Compound & System & Method & Remark & Length of the breaking Ru-N bond in the transition state [Å] & Magnitude of the imaginary frequency at the transition state in the rigid-slab approximation [cm-1] & Bader charge on the adsorbate in the transition state (net) [e] & ZPE(TS) − ZPE(reactant state) [eV] \\
\hline
reaction Ru(Me-amd)2* → Ru(Me-amd)* + Me-amd* on Al/Ru-terminated RuAl(110) & Me-amd: N,N'-dimethylacetamidinate & rev-vdW-DF2 & the barrier may be far too high, as the path may not begin at the reactant's lowest pose & 3.10 & 61 & -1.45 & -0.03 \\